First-principles data

* an O vacancy near the interface of SiO2 on the polar faces of 4H-SiC, 3.5 Å into the amorphous SiO2 from interface 1, the Si face, (0001), of 4H-SiC against SiO2, total charge 0, reaction: Si-Si + a free H atom → Si• + H-Si, or a bridge of H: r2SCAN (remark: one path at one site in one model; the start is hardly a minimum; the reactants have a lower arrangement; the products have a lower arrangement; only H's modes are counted; not checked against measurements) zero-point correction to the forward barrier (with hydrogen) -0.014 eV, zero-point correction to the forward barrier (with deuterium) -0.010 eV, zero-point correction to the reverse barrier (with hydrogen) -0.171 eV, zero-point correction to the reverse barrier (with deuterium) -0.121 eV, zero-point correction to the reaction energy (with hydrogen) 0.157 eV, zero-point correction to the reaction energy (with deuterium) 0.111 eV
* an O vacancy near the interface of orthorhombic Hf0.5Zr0.5O2(100) on amorphous Al2O3, 0.8 Å into the orthorhombic Hf0.5Zr0.5O2 from interface 1, total charge +1, reaction: H in the O vacancy → the vacancy + H on a nearby anion: r2SCAN (remark: one path at one site in one model; a higher saddle may be missing; the products have a lower arrangement; only H's modes are counted; not checked against measurements) zero-point correction to the forward barrier (with hydrogen) 0.062 eV, zero-point correction to the forward barrier (with deuterium) 0.044 eV, zero-point correction to the reverse barrier (with hydrogen) -0.015 eV, zero-point correction to the reverse barrier (with deuterium) -0.011 eV, zero-point correction to the reaction energy (with hydrogen) 0.077 eV, zero-point correction to the reaction energy (with deuterium) 0.054 eV